Calculated properties

crystal & symmetry & method & excess enthalpy over a mechanical mixture of I$\bar{4}$m2 Hg$_{2}$ZnSe$_{2}$Te and I$\bar{4}$m2 Hg$_{2}$MgSe$_{2}$Te [meV/atom] \\
\hline
orthorhombic Hg$_{4}$MgZnSe$_{4}$Te$_{2}$ & C222 & HSE06 hybrid DFT & -0.813 \\